AgCuAl2 (P2/m) / EAM (force field) (remark: doubtful: it relaxed to a cell whose proportions differ from the given one's by over 8%) / G_Hill: 39.60 GPa / E_VRH: 107.1 GPa / Poisson's ratio (Voigt–Reuss–Hill average): 0.352 / polycrystalline P-wave velocity: 5.385 km s⁻¹ / polycrystalline shear wave velocity: 2.570 km s⁻¹ / Debye temperature from elastic constants: 344.4 K